According to optB88-vdW//rev-vdW-DF2, the surface step Ru(C2H5)Cl3* + H* → RuCl3* + C2H6* on the (0001) face of ruthenium (remark: this method puts whole depositions too far uphill) has a reaction energy E_rxn, non-interacting separate adsorbates of 0.42 eV.